transition-state theory on ωB97M-V//r2SCAN+rVV10 gives Mo(CO)6 adsorbed on a full inhibitor layer of CF3COOH (bound by CF3COOH + OH* → C2O2F3* + H2O; 3.4 per nm²) on amorphous SiO2 with 4.1 OH per nm² (1.45 nm² cell) (remark: not checked against measurements; one patch of a glass that a learned potential made; the slab has a lower form; with estimated vibrations) a Arrhenius activation energy of molecular desorption (250 °C) of 0.51 eV, a log10 of the rate constant of molecular desorption in s⁻¹ (150 °C) of 10.3, a log10 of the rate constant of molecular desorption in s⁻¹ (250 °C) of 11.5 and a log10 of the rate constant of molecular desorption in s⁻¹ (350 °C) of 12.3.